Task: estimate the r2SCAN result for rhombohedral AlF$_{3}$.
Answer: formation energy -3.87 eV per atom
Experimentally, AlF3 (R-3c) has a formation enthalpy of -1504 kJ/mol (298 K).

Task: estimate the r2SCAN result for L10 CoPd.
Answer: formation energy 0.06 eV per atom

Task: estimate the r²SCAN+U result for trigonal Fe$_{3}$B$_{7}$O$_{13}$I boracite.
Answer: formation energy -2.34 eV per atom

Task: estimate the r2SCAN result for scheelite-type BaMoO$_{4}$.
Answer: formation energy -2.77 eV per atom
Experimentally, BaMoO4 (I41/a) has a formation enthalpy of -370 kcal/mol (298 K).

Q: What does r2SCAN give for Cs2LiScCl6 (R-3m)?
A: The formation energy is -2.39 eV per atom.

Q: What does LDA give for CrB-type BaPb?
A: The formation energy is -0.66 eV per atom.
Measurements on it find a formation enthalpy of -150 kJ/mol, or -0.7773 eV/atom.

Task: estimate the r²SCAN+rVV10 result for In3AsTe3 (Cm).
Answer: formation energy -0.39 eV per atom

Task: estimate the r2SCAN result for Sc2HfN3 (P-3m1).
Answer: formation energy -2.15 eV per atom

Q: What does r2SCAN give for SrO2 (Immm)?
A: The formation energy is -2.08 eV per atom.
In the lab, SrO2 (I4/mmm) shows a formation enthalpy of -151.71 kcal/mol.

Q: What does r2SCAN give for hexagonal Er$_{2}$Re$_{3}$Co (P6$_{3}$/mmc, No. 194)?
A: The formation energy is -0.25 eV per atom.

Q: What does r²SCAN+rVV10 give for NaCl-type BaTe?
A: The formation energy is -2.11 eV per atom.
Experimentally, it has a formation enthalpy of -266 kJ/mol (NaCl type (B1), 298 K).

Task: estimate the r2SCAN result for trigonal MnCoGa (P3m1, No. 156).
Answer: formation energy -0.18 eV per atom

Q: What does r2SCAN give for rhombohedral ScAsO$_{3}$ (R3m, No. 160)?
A: The formation energy is -2.53 eV per atom.

Q: What does r2SCAN give for Cu3Ga3SiSe8 (P-4)?
A: The formation energy is -0.56 eV per atom.

Q: What does r2SCAN give for cubic Co$_{4}$GeO$_{8}$ (F$\bar{4}$3m, No. 216) (spin-paired calculation)?
A: The formation energy is -1.37 eV per atom.

Task: estimate the r2SCAN result for Tb2Al3Ge4 (Cmce).
Answer: formation energy -0.48 eV per atom

Q: What does r2SCAN give for tetragonal NdTb$_{3}$Zn$_{2}$ (P4/mmm, No. 123)?
A: The formation energy is -0.26 eV per atom.

Q: What does r²SCAN+rVV10 give for triclinic Ag$_{2}$GaBSe$_{4}$ (P1, No. 1)?
A: The formation energy is -0.32 eV per atom.

Q: What does r²SCAN+rVV10 give for bismuthinite (Bi$_{2}$S$_{3}$)?
A: The formation energy is -0.45 eV per atom.
When it is measured, the formation enthalpy is -143.1 kJ/mol (bismuthinite).

Task: estimate the r²SCAN+rVV10 result for monoclinic Hg$_{2}$InBi$_{5}$ (Cm, No. 8).
Answer: formation energy 0.10 eV per atom

Q: What does r2SCAN give for double perovskite LiLa$_{2}$RuO$_{6}$?
A: The formation energy is -2.73 eV per atom.

Q: What does r²SCAN+rVV10 give for Sb3AsTe6 (P21/m)?
A: The formation energy is -0.06 eV per atom.

Task: estimate the r2SCAN result for cubic Fe$_{13}$Si$_{3}$ (Pm$\bar{3}$m, No. 221).
Answer: formation energy -0.15 eV per atom

Task: estimate the r2SCAN result for tetragonal LiGaO$_{2}$ (P4/nmm, No. 129).
Answer: formation energy -1.93 eV per atom

Task: estimate the r²SCAN+rVV10 result for orthorhombic BaCd$_{2}$O$_{3}$ (Pmmn, No. 59).
Answer: formation energy -1.83 eV per atom

Task: estimate the r2SCAN result for orthorhombic YPtCu (Pnma, No. 62).
Answer: formation energy -0.87 eV per atom

Q: What does r2SCAN give for tetragonal Fe$_{5}$Al$_{4}$Si (P4/mmm, No. 123)?
A: The formation energy is -0.22 eV per atom.

Task: estimate the r2SCAN result for ErNi3Si (No. 107).
Answer: formation energy -0.61 eV per atom

Q: What does r2SCAN give for trigonal NaHfSe$_{2}$ (P$\bar{3}$m1, No. 164)?
A: The formation energy is -1.45 eV per atom.

Task: estimate the r2SCAN result for Cs2Ba2O3 (P21/c).
Answer: formation energy -2.03 eV per atom

Task: estimate the r2SCAN result for Sr3Ge4P6 (P21/m).
Answer: formation energy -0.65 eV per atom

Task: estimate the r2SCAN result for trigonal Ti$_{3}$TaGe$_{2}$C$_{2}$ (P3m1, No. 156).
Answer: formation energy -0.81 eV per atom